cubic ordered AlSb$_{0.125}$As$_{0.875}$ (F$\bar{4}$3m, no. 216), sodium on the aluminum site (Na$_\text{Al}$), site 16e of an ordered alloy, 4 As neighbours, ⟨d⟩ = 2.48 Å; DD-RSH-CAM; nearest-neighbour Na–As distance, charge state -1: 2.68 Å; displacement of Na from the lattice site in charge state -1: 0.16 Å; nearest-neighbour Na–As distance, charge state -2: 2.66 Å; displacement of Na from the lattice site in charge state -2: 0.02 Å